Calculated properties

According to HSE06 hybrid DFT, vanadium incorporated on the Al sublattice in wurtzite AlN in P6₃mc (charge +1, spin 1/2, about Cs symmetry, nucleus: Al with 4 N at 1.87 to 1.92 Å, 3.14 Å from the atom with the most spin, mean of 2 alike) (remark: sensitive to the k-mesh; the isotropic part lacks core polarization) has a smallest-magnitude principal value of the ²⁷Al hyperfine tensor of 9.55 MHz, an aluminum-27 A-tensor principal value ranked second by magnitude of 9.96 MHz and an aluminum-27 A-tensor principal value with the largest magnitude of 13.2 MHz.

According to HSE06 hybrid DFT, a defect pair of the H interstitial and Hf incorporated on the Al sublattice in sapphire (Al₂O₃) (charge -1, spin 1/2, about C1 symmetry, nucleus: Al with 6 O at 1.84 to 2.00 Å, 3.45 Å from the atom with the most spin) (remark: the isotropic part lacks core polarization) has a smallest-magnitude principal value of the ²⁷Al hyperfine tensor of 12.6 MHz, an aluminum-27 A-tensor principal value ranked second by magnitude of 13.0 MHz and an aluminum-27 A-tensor principal value with the largest magnitude of 14.9 MHz.